{"formula": "tetragonal LiNiO2", "sg": "#88", "case": "transition: Néel", "xc": "HSE06 fit to orders", "Curie-Weiss temperature by the fit to orders in HSE06 [K]": -11, "lab value": "LiNiO2 (R-3m): Curie-Weiss temperature = 30 K (slightly Ni-rich Li1-zNi1+zO2, z about 0.027; fit 50 K to room temperature, magnetic susceptibility)"}